DFT results

DFT (PBEsol) gives orthorhombic Ga2BiSbO8 (Cmmm) (remark: doubtful: the gap is so narrow that the bands may be crossed or inverted) a calculated smallest direct gap of 0.558 eV.